Calculations on the rhenium–iridium neutral-atom pair in isolation (lowest of the calculated electronic states) with scalar-relativistic r²SCAN yield a splitting between the two lowest-energy electron configurations found (R = 1.6 Å) of 0.05 eV, a splitting between the two lowest-energy electron configurations found (R = 1.8 Å) of 0.02 eV and a splitting between the two lowest-energy electron configurations found (R = 2 Å) of 0.43 eV.